Relaxed structures from a DFT study of Mo substituting for Cu at the coincidence interface of Al-terminated θ-CuAl2(001) with O-terminated α-quartz SiO2(0001)

They can include metastable forms and reference structures, such as a clean host or a free molecule. Learned potentials proposed many of the starting structures, and made any amorphous part.

A periodic cell (Al60Cu29MoO60Si25), relaxed in r2SCAN with the first 33 atoms held:
175
Lattice="6.0007 6.0007 0 -12.0015 6.0007 0 0.1169 0.6609 22.6178" pbc="T T T"
Al 0.619 3.66 0.053
Al -5.55 5.508 0.087
Al 3.239 3.536 0.199
Al -7.924 4.222 0.271
Cu -5.971 8.107 0.367
Cu 0.267 1.267 0.821
Al 4.254 6.035 0.824
Al -0.19 6.169 0.822
Cu -5.81 2.96 0.87
Al -7.875 6.956 1.012
Cu -3.74 4.125 1.244
Al -4.161 9.247 1.242
Si 0.973 8.276 19.82
Si -8.948 5.575 20.029
Si -3.844 6.82 20.084
Si -0.735 3.488 20.204
Si -7.188 10.127 20.227
O -0.461 8.734 20.315
O -10.153 6.341 20.795
O -2.442 6.659 20.939
O -5.091 6.608 21.023
O 2.003 7.923 21.016
O -8.457 9.69 21.11
O -2.273 10.514 21.092
O 0.512 3.317 21.195
O -2.027 3.926 21.155
Al -1.923 8.589 21.187
O -5.868 10.186 21.176
Cu -9.641 8.009 22.038
Al -5.25 11.638 22.083
Al -3.192 2.905 22.272
Al -2.028 5.475 22.258
Cu 2.129 6.307 22.436
Cu -2.004 7.805 1.072
Cu -9.869 5.676 1.427
Cu -1.138 3.581 1.733
Cu -4.195 6.747 1.765
Cu 1.928 7.037 1.815
Cu -7.144 9.683 1.963
Al -2.219 5.637 2.85
Al 0.87 4.767 2.974
Al -0.255 1.621 3.146
Al -5.202 4.759 3.078
Al -6.125 7.679 3.114
Al -0.208 7.696 3.116
Al -9.229 8.841 3.227
Al -3.172 2.838 3.259
Al -8.056 5.715 3.29
Al -2.972 8.556 3.319
Al 3.821 5.614 3.352
Al -5.01 10.473 3.411
Cu -10.168 6.685 4.138
Cu -7.067 3.708 4.24
Cu -1.069 3.719 4.224
Cu -4.124 6.672 4.329
Cu 1.84 6.725 4.278
Cu -7.114 9.652 4.443
Al -5.006 2.82 5.449
Al -3.068 4.694 5.427
Al -2.032 1.638 5.469
Al 0.951 2.676 5.465
Al -0.132 5.712 5.464
Al -6.145 5.774 5.48
Al -8.133 7.636 5.506
Al -3.162 10.593 5.527
Al -6.184 11.733 5.536
Al 2.778 4.592 5.643
Al -2.008 7.598 5.555
Al -5.1 8.693 5.627
Cu -1.04 3.665 6.63
Cu -1.069 9.703 6.614
Cu -10.112 6.631 6.67
Cu -4.059 6.701 6.728
Cu 1.945 6.703 6.701
Cu -7.195 9.614 6.891
Al -3.103 2.79 7.726
Al -7.924 5.824 7.678
Al -0.068 7.674 7.733
Al -1.99 5.671 7.816
Al -0.065 1.581 7.912
Al -5.015 4.733 7.859
Al -3.112 8.73 7.933
Al -5.198 10.629 7.874
Al 0.853 4.805 7.981
Al 3.905 5.772 7.961
Al -9.291 8.687 8.03
Al -5.942 7.75 8.205
Cu -0.985 9.641 8.918
Cu -1.151 3.602 9.018
Cu -10.001 6.369 9.101
Cu 1.971 6.989 9.183
Mo -3.83 6.638 9.397
Cu -7.265 9.8 9.414
Al -7.961 7.447 10.106
Al -8.411 4.899 10.254
Al -5.804 5.341 10.386
Al 0.462 8.454 10.396
Al -2.18 8.121 10.534
Al -2.495 2.365 10.591
Al 0.602 4.09 10.586
Al -5.523 11.057 10.598
Al -2.074 5.185 10.744
Al 3.308 5.525 10.678
Al 1.487 1.771 10.991
Al -5.382 8.016 10.966
O -5.386 3.872 11.634
O -2.46 9.692 11.676
O -2.821 3.77 11.815
O -0.51 5.102 11.796
O 1.927 5.149 11.781
O 3.99 6.97 11.784
O -8.871 7.683 11.786
O -4.982 9.72 11.76
O -11.5 6.453 11.869
O -6.35 7.654 12.437
Si -4.165 4.096 12.695
Si -0.759 0.817 12.85
Si 0.707 5.462 12.826
Si -3.681 9.597 12.75
Si -7.812 7.885 13.015
O -4.254 5.601 13.257
O 0.493 6.932 13.457
O -3.539 8.166 13.475
O -0.503 2.205 13.6
O -8.102 9.37 13.597
O -3.707 10.811 13.786
O -4.191 3.091 13.949
O 5.089 5.641 13.922
O 0.872 4.4 14.035
O -8.118 6.857 14.217
Si -3.834 6.786 14.268
Si 0.028 3.221 14.747
Si 1.04 7.875 14.674
Si -7.406 10.307 14.698
Si -8.829 5.598 14.897
O -2.476 6.281 14.991
O -1.252 3.909 15.427
O -7.719 4.575 15.439
O -4.989 7.087 15.351
O -6.196 9.477 15.387
O 2.077 6.989 15.517
O -0.131 8.482 15.607
O 0.943 2.426 15.799
O 3.55 4.766 15.822
O -9.836 6.094 16.048
Si -1.992 5.184 16.084
Si -5.682 8.217 16.277
Si -0.896 9.636 16.455
Si 2.694 5.915 16.56
O -3.273 4.527 16.799
Si -10.495 7.334 16.856
O -0.983 5.981 17.055
O -6.889 7.471 17.051
O -5.849 4.562 17.263
O 1.501 5.124 17.319
O -4.585 8.803 17.306
O 3.659 6.775 17.516
O -1.963 8.96 17.478
O 0.288 0.745 17.729
O -9.358 8.022 17.788
Si -4.388 4.641 17.952
Si 0.21 5.706 18.119
Si -3.365 9.233 18.239
Si -7.837 7.808 18.331
Si 4.895 6.816 18.552
O -4.066 6.057 18.683
O -3.488 10.755 18.731
O 0.747 7.044 18.797
O -4.256 3.45 19.001
O -7.135 9.11 18.964
O -0.408 4.679 19.174
O -1.15 2.19 19.373
O -7.863 6.629 19.442
O 4.708 5.614 19.59
O -3.408 8.386 19.666

A periodic cell (Al60Cu29MoO60Si25, net moment 0.4 μB), relaxed in r2SCAN with the first 33 atoms held:
175
Lattice="6.0007 6.0007 0 -12.0015 6.0007 0 0.1169 0.6609 22.6178" pbc="T T T"
Al 0.619 3.66 0.053
Al -5.55 5.508 0.087
Al 3.239 3.536 0.199
Al -7.924 4.222 0.271
Cu -5.971 8.107 0.367
Cu 0.267 1.267 0.821
Al 4.254 6.035 0.824
Al -0.19 6.169 0.822
Cu -5.81 2.96 0.87
Al -7.875 6.956 1.012
Cu -3.74 4.125 1.244
Al -4.161 9.247 1.242
Si 0.973 8.276 19.82
Si -8.948 5.575 20.029
Si -3.844 6.82 20.084
Si -0.735 3.488 20.204
Si -7.188 10.127 20.227
O -0.461 8.734 20.315
O -10.153 6.341 20.795
O -2.442 6.659 20.939
O -5.091 6.608 21.023
O 2.003 7.923 21.016
O -8.457 9.69 21.11
O -2.273 10.514 21.092
O 0.512 3.317 21.195
O -2.027 3.926 21.155
Al -1.923 8.589 21.187
O -5.868 10.186 21.176
Cu -9.641 8.009 22.038
Al -5.25 11.638 22.083
Al -3.192 2.905 22.272
Al -2.028 5.475 22.258
Cu 2.129 6.307 22.436
Cu -2.005 7.803 1.086
Cu -9.88 5.688 1.421
Cu -1.142 3.568 1.76
Cu -4.195 6.738 1.761
Cu 1.935 7.032 1.802
Cu -7.148 9.677 1.937
Al -2.237 5.64 2.886
Al 0.853 4.743 2.995
Al -5.209 4.756 3.087
Al -6.131 7.659 3.095
Al -0.216 7.672 3.107
Al -0.313 1.571 3.163
Al -9.255 8.777 3.153
Al -3.212 2.826 3.27
Al 3.769 5.599 3.304
Al -8.074 5.703 3.275
Al -3.032 8.534 3.343
Al -5.046 10.469 3.372
Cu -10.201 6.658 4.131
Cu -1.09 9.675 4.206
Cu -1.116 3.686 4.254
Cu 1.814 6.711 4.273
Cu -4.169 6.653 4.361
Cu -7.158 9.63 4.37
Al -0.194 5.721 5.425
Al -8.152 7.58 5.435
Al -2.092 1.637 5.498
Al -5.067 2.746 5.469
Al 0.925 2.653 5.466
Al 2.742 4.604 5.542
Al -3.157 4.665 5.491
Al -6.163 5.713 5.494
Al -3.199 10.557 5.481
Al -6.218 11.713 5.493
Al -2.113 7.552 5.58
Al -5.135 8.692 5.602
Cu -1.117 3.681 6.642
Cu -1.129 9.641 6.572
Cu -10.17 6.557 6.655
Cu 1.895 6.701 6.732
Cu -7.251 9.622 6.748
Cu -4.175 6.674 6.818
Al -7.94 5.738 7.636
Al -0.218 7.472 7.713
Al -4.967 4.545 7.832
Al 0.943 4.643 7.77
Al 4.015 5.836 7.78
Al -3.015 2.659 7.946
Al -9.21 8.476 7.926
Al -3.153 8.722 7.933
Al 0.043 1.686 8.016
Al -2.188 5.63 7.979
Al -5.344 10.573 7.984
Al -6.159 7.815 8.095
Cu -0.947 9.494 8.869
Cu -0.993 3.713 9.052
Cu -10.014 6.274 9.087
Cu 2.043 6.536 9.252
Cu -4.167 6.842 9.33
Mo -7.535 9.84 9.437
Al -8.51 4.664 10.125
Al -7.985 7.256 10.109
Al 0.854 8.584 10.074
Al -5.928 5.372 10.244
Al 1.02 4.198 10.409
Al -2.082 7.885 10.397
Al -2.277 2.547 10.653
Al -5.641 11.096 10.676
Al -1.568 5.319 10.88
Al -5.715 8.349 10.863
Al -10.406 7.797 10.974
Al 3.444 5.586 11.115
O -5.19 3.962 11.407
O -2.416 9.479 11.559
O -2.638 4.031 11.819
O -0.006 5.05 11.802
O 4.188 7.236 11.819
O -8.827 7.514 11.836
O -4.894 9.77 11.763
O -11.386 6.523 11.894
O -6.293 7.68 12.424
O 2.418 5.573 12.532
Si -4.087 4.191 12.599
Si -3.579 9.56 12.705
Si -0.613 0.907 12.899
Si -7.758 7.865 13.024
Si 0.933 5.534 13.063
O -4.295 5.67 13.184
O -3.493 8.174 13.494
O 0.342 6.95 13.611
O -8.075 9.353 13.586
O -0.284 2.237 13.697
O -3.51 10.825 13.679
O -4.204 3.107 13.78
O 5.158 5.654 13.868
O 0.907 4.474 14.281
Si -3.859 6.804 14.253
O -7.992 6.874 14.276
Si 1.042 7.969 14.662
Si -7.401 10.344 14.656
Si 0.049 3.27 14.89
Si -8.798 5.636 14.884
O -2.528 6.252 14.985
O -5.017 7.115 15.325
O -1.335 3.88 15.425
O -6.212 9.519 15.404
O 2.126 7.13 15.508
O -7.769 4.623 15.568
O -0.056 8.635 15.638
O 3.545 4.854 15.747
O -9.916 6.156 15.924
O 0.861 2.505 16.032
Si -2.041 5.17 16.085
Si -5.689 8.246 16.268
Si 2.701 5.993 16.512
Si -0.9 9.686 16.529
O -3.339 4.523 16.785
Si -10.51 7.305 16.903
O -1.019 5.958 17.055
O -6.869 7.479 17.065
O 1.499 5.201 17.264
O -4.57 8.811 17.291
O -5.901 4.622 17.38
O 3.683 6.793 17.506
O -1.944 8.924 17.516
O -11.686 6.648 17.791
O -9.339 7.944 17.823
Si -4.404 4.651 17.978
Si 0.203 5.714 18.097
Si -3.359 9.226 18.242
Si -7.811 7.786 18.35
Si 4.899 6.8 18.563
O -4.034 6.062 18.686
O -3.466 10.758 18.719
O 0.723 7.052 18.795
O -4.245 3.452 19.015
O -7.128 9.106 18.972
O -0.379 4.668 19.163
O -1.131 2.184 19.373
O -7.833 6.619 19.475
O 4.666 5.615 19.611
O -3.422 8.394 19.678

A periodic cell (Al60Cu29MoO60Si25), relaxed in r2SCAN with the first 33 atoms held:
175
Lattice="6.0007 6.0007 0 -12.0015 6.0007 0 0.1169 0.6609 22.6178" pbc="T T T"
Al 0.619 3.66 0.053
Al -5.55 5.508 0.087
Al 3.239 3.536 0.199
Al -7.924 4.222 0.271
Cu -5.971 8.107 0.367
Cu 0.267 1.267 0.821
Al 4.254 6.035 0.824
Al -0.19 6.169 0.822
Cu -5.81 2.96 0.87
Al -7.875 6.956 1.012
Cu -3.74 4.125 1.244
Al -4.161 9.247 1.242
Si 0.973 8.276 19.82
Si -8.948 5.575 20.029
Si -3.844 6.82 20.084
Si -0.735 3.488 20.204
Si -7.188 10.127 20.227
O -0.461 8.734 20.315
O -10.153 6.341 20.795
O -2.442 6.659 20.939
O -5.091 6.608 21.023
O 2.003 7.923 21.016
O -8.457 9.69 21.11
O -2.273 10.514 21.092
O 0.512 3.317 21.195
O -2.027 3.926 21.155
Al -1.923 8.589 21.187
O -5.868 10.186 21.176
Cu -9.641 8.009 22.038
Al -5.25 11.638 22.083
Al -3.192 2.905 22.272
Al -2.028 5.475 22.258
Cu 2.129 6.307 22.436
Cu -2.007 7.802 1.082
Cu -9.881 5.692 1.437
Cu -1.149 3.573 1.735
Cu -4.196 6.743 1.761
Cu 1.943 7.033 1.799
Cu -7.147 9.658 1.967
Al -2.217 5.639 2.865
Al 0.874 4.758 2.953
Al -0.321 1.567 3.13
Al -5.211 4.771 3.078
Al -6.129 7.645 3.139
Al -0.208 7.683 3.107
Al -9.234 8.806 3.173
Al -3.211 2.842 3.255
Al 3.786 5.587 3.33
Al -8.043 5.694 3.263
Al -3.018 8.526 3.34
Al -5.047 10.431 3.395
Cu -10.179 6.641 4.061
Cu -7.088 3.692 4.201
Cu -1.098 3.698 4.21
Cu 1.835 6.727 4.265
Cu -4.124 6.636 4.379
Cu -7.166 9.625 4.454
Al -0.184 5.75 5.347
Al 0.948 2.63 5.359
Al -5.048 2.795 5.425
Al -2.072 1.663 5.453
Al -3.085 4.664 5.519
Al -6.102 5.705 5.52
Al -8.149 7.573 5.472
Al -3.183 10.553 5.472
Al -6.226 11.69 5.467
Al 2.7 4.596 5.588
Al -2.097 7.578 5.583
Al -5.129 8.651 5.648
Cu -0.998 3.67 6.59
Cu -10.127 6.562 6.599
Cu -1.095 9.662 6.565
Cu 1.94 6.829 6.711
Cu -4.076 6.641 6.878
Cu -7.325 9.549 6.894
Al -0.197 1.319 7.638
Al -7.955 5.774 7.65
Al -0.237 7.578 7.682
Al 0.827 5.007 7.792
Al -4.927 4.513 7.871
Al -3.182 8.75 7.937
Al -5.25 10.533 7.853
Al -2.824 2.696 7.983
Al 3.738 5.616 7.98
Al 2.347 2.697 8.064
Al -2.036 5.468 8.07
Al -6.086 7.693 8.127
Cu -1.018 9.602 8.866
Cu -10.108 6.323 9.04
Mo -0.446 3.331 9.179
Cu 2.02 6.911 9.282
Cu -4.087 6.739 9.444
Cu -7.276 9.733 9.421
Al -8.19 7.43 10.055
Al -8.56 4.782 10.164
Al -5.991 5.362 10.271
Al 0.521 8.492 10.293
Al -2.137 7.95 10.368
Al 0.831 4.993 10.462
Al -5.572 11.078 10.606
Al -2.266 2.383 10.697
Al 1.144 1.969 10.773
Al -1.783 5.037 10.773
Al 3.449 5.54 10.819
Al -5.711 8.149 10.856
O -5.379 3.906 11.542
O -2.536 9.541 11.552
O -9.163 7.944 11.664
O -5.038 9.688 11.738
O -2.815 3.894 11.805
O -11.504 6.501 11.836
O 2.015 5.158 11.935
O -0.425 5.333 11.954
O 3.971 6.974 11.958
O -6.624 7.716 12.321
Si -4.198 4.167 12.638
Si -3.702 9.533 12.683
Si -0.691 0.827 12.908
Si -8.078 8.016 12.904
Si 0.793 5.497 12.997
O -4.36 5.681 13.155
O -3.572 8.136 13.45
O -0.394 2.229 13.621
O 0.625 6.984 13.572
O -8.193 9.492 13.568
O -3.678 10.75 13.717
O -4.182 3.212 13.932
O 5.219 5.642 13.977
O -8.386 6.968 14.095
O 0.912 4.429 14.189
Si -3.876 6.77 14.244
Si 1.103 8.006 14.729
Si -7.424 10.338 14.698
Si 0.044 3.222 14.823
Si -8.887 5.632 14.819
O -2.525 6.21 14.935
O -5.007 7.078 15.349
O -1.277 3.879 15.449
O -7.672 4.733 15.384
O -6.27 9.432 15.377
O 2.142 7.177 15.621
O -0.119 8.602 15.599
O 3.536 4.863 15.795
O 0.914 2.415 15.893
O -9.894 6.05 16.008
Si -2.032 5.162 16.074
Si -5.712 8.203 16.274
Si -0.92 9.749 16.422
Si 2.686 5.987 16.576
O -3.324 4.518 16.78
Si -10.508 7.273 16.879
O -1.038 5.985 17.047
O -6.902 7.446 17.059
O -5.892 4.625 17.305
O 1.461 5.177 17.263
O -4.626 8.815 17.302
O -2.019 9.036 17.386
O 3.652 6.771 17.584
O -11.714 6.673 17.76
O -9.362 7.954 17.802
Si -4.413 4.65 17.957
Si 0.175 5.719 18.1
Si -3.391 9.249 18.215
Si -7.837 7.79 18.343
Si 4.904 6.802 18.586
O -4.054 6.054 18.685
O -3.504 10.764 18.733
O 0.719 7.045 18.798
O -4.267 3.447 18.989
O -7.156 9.117 18.954
O -0.41 4.669 19.155
O -1.128 2.186 19.379
O -7.845 6.621 19.464
O 4.7 5.622 19.637
O -3.397 8.381 19.634

A periodic cell (Al60Cu29MoO60Si25), relaxed in r2SCAN with the first 33 atoms held:
175
Lattice="6.0007 6.0007 0 -12.0015 6.0007 0 0.1169 0.6609 22.6178" pbc="T T T"
Al 0.619 3.66 0.053
Al -5.55 5.508 0.087
Al 3.239 3.536 0.199
Al -7.924 4.222 0.271
Cu -5.971 8.107 0.367
Cu 0.267 1.267 0.821
Al 4.254 6.035 0.824
Al -0.19 6.169 0.822
Cu -5.81 2.96 0.87
Al -7.875 6.956 1.012
Cu -3.74 4.125 1.244
Al -4.161 9.247 1.242
Si 0.973 8.276 19.82
Si -8.948 5.575 20.029
Si -3.844 6.82 20.084
Si -0.735 3.488 20.204
Si -7.188 10.127 20.227
O -0.461 8.734 20.315
O -10.153 6.341 20.795
O -2.442 6.659 20.939
O -5.091 6.608 21.023
O 2.003 7.923 21.016
O -8.457 9.69 21.11
O -2.273 10.514 21.092
O 0.512 3.317 21.195
O -2.027 3.926 21.155
Al -1.923 8.589 21.187
O -5.868 10.186 21.176
Cu -9.641 8.009 22.038
Al -5.25 11.638 22.083
Al -3.192 2.905 22.272
Al -2.028 5.475 22.258
Cu 2.129 6.307 22.436
Cu -2.005 7.807 1.082
Cu -9.87 5.679 1.417
Cu -1.145 3.576 1.735
Cu -4.187 6.73 1.771
Cu 1.946 7.027 1.793
Cu -7.136 9.667 1.938
Al 0.866 4.73 2.947
Al -2.201 5.636 2.884
Al -5.206 4.73 3.092
Al -6.125 7.654 3.108
Al -0.203 7.688 3.092
Al -0.271 1.589 3.152
Al -3.185 2.825 3.237
Al -9.222 8.809 3.199
Al 3.83 5.578 3.32
Al -8.062 5.695 3.275
Al -3.018 8.53 3.339
Al -5.032 10.479 3.384
Cu -10.165 6.661 4.131
Cu -1.103 3.687 4.234
Cu 1.851 6.696 4.228
Cu -1.095 9.676 4.236
Cu -4.136 6.622 4.348
Cu -7.111 9.626 4.41
Al -0.135 5.672 5.349
Al -2.047 1.623 5.41
Al -5.05 2.74 5.413
Al 0.949 2.67 5.417
Al -3.132 4.614 5.486
Al -6.148 5.71 5.503
Al -2.065 7.519 5.542
Al -8.121 7.624 5.479
Al -3.173 10.562 5.5
Al -6.192 11.718 5.528
Al 2.82 4.567 5.569
Al -5.094 8.658 5.586
Cu -10.153 6.624 6.649
Cu 1.952 6.65 6.625
Cu -1.09 9.644 6.628
Cu -1.06 3.645 6.656
Cu -4.134 6.631 6.79
Cu -7.13 9.695 6.857
Al -0.232 7.403 7.534
Al -7.944 5.793 7.594
Al -4.944 4.474 7.836
Al 0.944 4.668 7.781
Al -2.871 2.5 7.877
Al -3.031 8.574 7.94
Al -5.017 10.491 7.864
Al -2.233 5.543 7.984
Al -6.059 7.682 8.025
Al -9.099 8.581 8.008
Al 0.224 1.878 8.083
Al 3.595 5.401 8.326
Cu -0.802 9.287 8.956
Cu -1.036 3.734 9.105
Cu -9.98 6.342 9.069
Mo 1.698 6.875 9.295
Cu -4.13 6.683 9.353
Cu -7.048 9.583 9.358
Al -2.519 10.565 9.992
Al -7.909 7.165 10.097
Al -5.943 5.264 10.272
Al 0.912 4.358 10.475
Al -2.21 7.808 10.483
Al -2.564 2.499 10.61
Al -5.55 11.142 10.58
Al -5.532 8.183 10.841
Al 0.452 8.421 10.778
Al 1.623 1.917 10.922
Al -1.65 5.248 10.973
Al 3.074 5.91 11.137
O -2.517 9.494 11.519
O -5.42 4.026 11.705
O -8.766 7.596 11.749
O -4.976 9.784 11.743
O -2.801 4.015 11.806
O -11.403 6.588 11.793
O 4.147 7.265 11.869
O -0.135 4.989 11.997
O -6.258 7.633 12.376
Si -4.151 4.237 12.721
O 2.39 5.488 12.68
Si -3.646 9.623 12.691
Si -0.593 0.943 12.863
Si -7.714 7.885 12.974
Si 0.88 5.52 13.175
O -4.239 5.738 13.253
O -3.524 8.261 13.528
O -7.976 9.384 13.514
O 0.351 6.997 13.641
O -3.549 10.901 13.643
O -0.198 2.254 13.678
O 5.225 5.685 13.842
O -4.201 3.158 13.908
O -7.999 6.907 14.225
Si -3.836 6.886 14.308
O 0.856 4.527 14.449
Si -7.369 10.386 14.615
Si 1.027 7.993 14.733
Si -0.017 3.271 14.919
Si -8.818 5.688 14.859
O -2.508 6.352 15.054
O -1.451 3.869 15.337
O -5.025 7.161 15.352
O -6.206 9.565 15.411
O -7.808 4.66 15.558
O 2.079 7.137 15.589
O 3.539 4.877 15.679
O -0.105 8.653 15.668
O -9.928 6.235 15.892
O 0.712 2.507 16.121
Si -2.053 5.177 16.076
Si -5.716 8.286 16.283
Si 2.719 5.978 16.524
Si -0.941 9.725 16.533
O -3.362 4.558 16.78
Si -10.543 7.325 16.924
O -0.955 5.885 17.023
O -6.914 7.509 17.043
O 1.568 5.166 17.331
O -4.615 8.831 17.332
O -5.93 4.652 17.382
O 3.737 6.773 17.484
O -1.982 8.945 17.508
O -11.652 6.598 17.841
O -9.367 7.983 17.823
Si -4.427 4.666 17.976
Si 0.24 5.693 18.106
Si -7.838 7.806 18.344
Si -3.385 9.236 18.256
Si 4.918 6.789 18.576
O -4.045 6.074 18.683
O -3.477 10.768 18.723
O 0.723 7.057 18.784
O -4.262 3.46 19.005
O -7.139 9.118 18.963
O -0.375 4.681 19.184
O -1.122 2.19 19.358
O -7.849 6.63 19.46
O 4.651 5.624 19.637
O -3.424 8.398 19.688

A periodic cell (Al60Cu29MoO60Si25), relaxed in r2SCAN with the first 33 atoms held:
175
Lattice="6.0007 6.0007 0 -12.0015 6.0007 0 0.1169 0.6609 22.6178" pbc="T T T"
Al 0.619 3.66 0.053
Al -5.55 5.508 0.087
Al 3.239 3.536 0.199
Al -7.924 4.222 0.271
Cu -5.971 8.107 0.367
Cu 0.267 1.267 0.821
Al 4.254 6.035 0.824
Al -0.19 6.169 0.822
Cu -5.81 2.96 0.87
Al -7.875 6.956 1.012
Cu -3.74 4.125 1.244
Al -4.161 9.247 1.242
Si 0.973 8.276 19.82
Si -8.948 5.575 20.029
Si -3.844 6.82 20.084
Si -0.735 3.488 20.204
Si -7.188 10.127 20.227
O -0.461 8.734 20.315
O -10.153 6.341 20.795
O -2.442 6.659 20.939
O -5.091 6.608 21.023
O 2.003 7.923 21.016
O -8.457 9.69 21.11
O -2.273 10.514 21.092
O 0.512 3.317 21.195
O -2.027 3.926 21.155
Al -1.923 8.589 21.187
O -5.868 10.186 21.176
Cu -9.641 8.009 22.038
Al -5.25 11.638 22.083
Al -3.192 2.905 22.272
Al -2.028 5.475 22.258
Cu 2.129 6.307 22.436
Cu -2.007 7.809 1.095
Cu -9.879 5.692 1.434
Cu -1.162 3.653 1.73
Cu -4.214 6.754 1.778
Cu 1.937 7.046 1.81
Cu -7.144 9.685 1.927
Al -2.247 5.675 2.881
Al 0.84 4.788 3.006
Al -0.359 1.657 3.101
Al 2.73 2.86 3.12
Al -5.199 4.785 3.111
Al -6.156 7.677 3.113
Al -0.213 7.713 3.111
Al -3.228 2.857 3.27
Al 3.756 5.629 3.314
Al -8.066 5.698 3.259
Al -3.016 8.562 3.352
Al -5.064 10.477 3.37
Cu -10.217 6.71 3.996
Cu -7.094 3.709 4.24
Cu -1.15 3.763 4.225
Cu 1.803 6.754 4.284
Cu -4.165 6.708 4.388
Cu -7.188 9.67 4.385
Al 0.868 2.712 5.348
Al -8.207 7.646 5.409
Al -6.299 11.791 5.387
Al -2.1 1.701 5.494
Al -5.069 2.801 5.471
Al -3.15 4.729 5.491
Al -0.167 5.747 5.463
Al -6.178 5.802 5.489
Al -3.194 10.612 5.488
Al 2.685 4.605 5.589
Al -2.07 7.64 5.635
Al -5.162 8.744 5.586
Cu -10.238 6.657 6.445
Cu -1.085 3.716 6.629
Cu -1.102 9.709 6.608
Cu 1.901 6.724 6.725
Cu -4.102 6.83 6.84
Cu -7.379 9.57 6.834
Al -7.846 5.833 7.655
Al -0.154 7.58 7.745
Al -5.511 10.642 7.727
Al -3.163 2.846 7.768
Al -5.061 4.786 7.853
Al -0.053 1.69 7.983
Al 0.863 4.791 7.976
Al -2.151 5.734 7.95
Al 3.827 5.702 7.967
Al -9.342 8.556 7.984
Al -6.061 7.834 8.133
Al -3.26 9.081 8.055
Mo -10.03 6.154 8.941
Cu -0.94 9.574 8.916
Cu -1.206 3.733 8.986
Cu 2.062 6.958 9.209
Cu -4.094 6.86 9.377
Cu -7.26 9.754 9.472
Al -8.034 7.273 10.097
Al -8.491 4.71 10.281
Al -5.886 5.35 10.328
Al 0.57 8.451 10.34
Al -2.106 7.94 10.418
Al 0.586 3.798 10.517
Al -2.384 2.438 10.585
Al -5.429 11.04 10.723
Al -1.739 5.296 10.817
Al 3.376 5.543 10.773
Al -10.453 7.544 11.049
Al -5.62 8.061 10.958
O -5.295 3.901 11.531
O 4.151 7.073 11.723
O -2.433 9.459 11.651
O -2.734 3.95 11.759
O -0.21 4.965 11.786
O -8.802 7.637 11.819
O -4.969 9.604 11.806
O 2.305 5.287 12.135
O -11.416 6.366 12.112
O -6.312 7.588 12.532
Si -4.112 4.105 12.645
Si -3.635 9.47 12.75
Si -0.74 0.834 12.926
Si 0.918 5.399 12.901
Si -7.787 7.84 13.073
O -4.298 5.576 13.253
O 0.471 6.846 13.507
O -3.501 8.071 13.503
O -8.069 9.322 13.648
O -0.536 2.231 13.668
O -3.615 10.72 13.743
O -4.143 3.01 13.819
O 4.971 5.672 13.991
O 0.956 4.341 14.125
Si -3.847 6.722 14.299
O -8.132 6.822 14.273
Si 1.083 7.84 14.639
Si -7.419 10.293 14.742
Si 0.068 3.196 14.816
Si -8.822 5.529 14.899
O -2.49 6.189 14.993
O -7.692 4.534 15.448
O -4.989 7.059 15.38
O -6.172 9.486 15.413
O -1.181 3.894 15.538
O 2.144 6.982 15.488
O -0.043 8.499 15.598
O 0.964 2.342 15.832
O 3.547 4.701 15.897
O -9.862 5.986 16.041
Si -1.981 5.155 16.127
Si -5.665 8.215 16.292
Si -0.856 9.611 16.46
Si 2.698 5.9 16.562
O -3.265 4.485 16.824
Si -10.487 7.237 16.868
O -1.024 6.016 17.097
O -6.864 7.464 17.074
O -5.841 4.558 17.283
O 1.466 5.142 17.298
O -4.551 8.791 17.308
O 3.651 6.76 17.533
O -1.926 8.931 17.483
O -11.711 6.673 17.752
O -9.348 7.93 17.793
Si -4.381 4.638 17.968
Si 0.195 5.72 18.124
Si -3.33 9.223 18.235
Si -7.824 7.789 18.343
Si 4.893 6.802 18.56
O -4.056 6.061 18.68
O -3.455 10.749 18.723
O 0.755 7.053 18.793
O -4.251 3.463 19.032
O -7.151 9.116 18.96
O -0.405 4.693 19.191
O -1.131 2.195 19.356
O -7.843 6.628 19.475
O 4.691 5.623 19.622
O -3.396 8.387 19.671
